First-principles data

Diffusion of Si-site As via Si vacancies in 4H-SiC [P63mc] (2- charge state, unpaired electrons: 1) was studied in HSE06, where its migration energy in the (0 0 1) plane equals 3.00 eV and its highest TS energy among impurity hops equals 2.56 eV.

La hopping between interstitial positions in diamond-cubic Si [Fd-3m] (3+ charge state) was studied in HSE06 (remark: At the highest saddle the closed shell isn't the lowest electronic state; If the spin changes on the way, to 2 unpaired electrons, the barrier in r2SCAN could be as low as 0.94 eV; If the spin changes on the way, to 2 unpaired electrons, the barrier in HSE06 could be as low as 1.17 eV), where its 3D migration energy barrier Em equals 1.31 eV.

Within r²SCAN on a learned potential's paths, migration of the Ba vacancy in BaCuGa2 [Cmcm] (path: the easiest) is found to have an activation energy for migration of 0.24 eV.

Within r2SCAN, Zr migration by the interstitial mechanism in Y2O3 [Ia-3] (bixbyite, charge +4) (remark: r2SCAN's barrier changed by -0.51 eV from the smaller supercell to the larger, so it may not be converged in the cell's size; In r2SCAN a form with the displaced host atom further from the guest, or the host further rearranged, lies up to 0.5 eV below the lowest compact form) is found to have a 3D migration energy barrier Em of 1.77 eV.

Within HSE06, Ag hopping between interstitial positions in zinc-blende ZnS (1+ charge state) (remark: this method missed its lab check) is found to have an energy barrier for migration in three dimensions of 0.29 eV.

W hopping between interstitial positions in zinc-blende GaSb (neutral charge state) was studied in RPA+ on r²SCAN's orbitals (remark: At the highest saddle the closed shell isn't the lowest electronic state; If the spin changes on the way, to 2 unpaired electrons, the barrier in r2SCAN in the smaller cell could be as low as 1.24 eV; In r2SCAN, in the smaller cell, this record's own spin lies at only 1.50 eV at the highest saddle of the path with 2 unpaired electrons; If the spin changes on the way, to 4 unpaired electrons, the barrier in HSE06 could be as low as 1.10 eV), where its energy barrier for migration in three dimensions equals 1.67 eV.

Within RPA+ on r²SCAN's orbitals, Ni hopping between interstitial positions in bixbyite Sc2O3 (2+ charge state, unpaired electrons: 2) (remark: this method missed its lab check) is found to have an energy barrier for migration in three dimensions of 1.83 eV.

Within RPA+ on r²SCAN's orbitals, Ti hopping between interstitial positions in zinc-blende GaP (1+ charge state, unpaired electrons: 3) is found to have an energy barrier for migration in three dimensions of 1.84 eV.

Ta migration by the vacancy mechanism in HfO2 (monoclinic, on Hf's site, paired with a vacancy of Hf, charge -3) was studied in HSE06 (remark: this method missed its lab check), where its activation energy for migration along [0 0 1] equals 3.50 eV.

F migration by the interstitial mechanism in Nb [Im-3m] (bcc) was studied in r2SCAN, where its 3D migration energy barrier Em equals 0.56 eV.

Within r2SCAN, diffusion of Ga-site Sn via Ga vacancies in zinc-blende GaAs [F-43m] (2- charge state) is found to have a 3D migration energy barrier Em of 2.17 eV and a highest TS energy among impurity hops of 1.91 eV.

Sb migration by the interstitial mechanism in CdTe (zinc-blende, charge +3) was studied in RPA+ on r²SCAN's orbitals (remark: this method missed its lab check), where its energy barrier for migration in three dimensions equals 0.53 eV.